r²SCAN, static, by perturbation theory predicts that defect chalcopyrite ZnGa2Se4 has a powder-averaged static SHG coefficient of 29.51 pm/V and a max. static d_eff (all polarizations parallel) of 40.32 pm/V. r²SCAN, static, by perturbation theory predicts that LiInSi2As4 [I-4] has a powder-averaged static SHG coefficient of 79.01 pm/V and a max. static d_eff (all polarizations parallel) of 107.95 pm/V. r²SCAN, static, by perturbation theory predicts that rhombohedral LuHBr2 [R3m] has a powder-averaged static SHG coefficient of 0.31 pm/V and a max. static d_eff (all polarizations parallel) of 0.41 pm/V. r²SCAN, static, by perturbation theory gives Li2TiGeB2O8 [I-4] a powder-averaged static SHG coefficient of 4.00 pm/V and a max. static d_eff (all polarizations parallel) of 5.46 pm/V. r²SCAN, static, by perturbation theory gives SrBeSiO4 [I-4] a powder-averaged static SHG coefficient of 0.88 pm/V and a max. static d_eff (all polarizations parallel) of 1.20 pm/V. r²SCAN, static, by perturbation theory predicts that Na2HfH6 [P-62m] has a powder-averaged static SHG coefficient of 1.08 pm/V and a max. static d_eff (all polarizations parallel) of 1.56 pm/V. r²SCAN, static, by perturbation theory gives tetragonal Al4SiS4 [I-4] a powder-averaged static SHG coefficient of 11.70 pm/V and a max. static d_eff (all polarizations parallel) of 15.99 pm/V. r²SCAN, static, by perturbation theory gives orthorhombic Bi4ZrTi2O12 (bismuth zirconium titanium oxide) [Aea2] a powder-averaged static SHG coefficient of 6.42 pm/V and a max. static d_eff (all polarizations parallel) of 14.37 pm/V. r²SCAN, static, by perturbation theory predicts that rhombohedral SrRuZnH6 (strontium ruthenium zinc hydride) [R3m] has a powder-averaged static SHG coefficient of 10.83 pm/V and a max. static d_eff (all polarizations parallel) of 15.78 pm/V. r²SCAN, static, by perturbation theory predicts that orthorhombic Pb(IO3)F [Pca21] has a powder-averaged static SHG coefficient of 9.02 pm/V and a max. static d_eff (all polarizations parallel) of 14.39 pm/V. r²SCAN, static, by perturbation theory predicts that rhombohedral KNbO3 [R3m] has a powder-averaged static SHG coefficient of 16.68 pm/V and a max. static d_eff (all polarizations parallel) of 21.51 pm/V. r²SCAN, static, by perturbation theory gives tetragonal Sr2CaSi3P6 [I-42d] a powder-averaged static SHG coefficient of 20.86 pm/V and a max. static d_eff (all polarizations parallel) of 28.50 pm/V.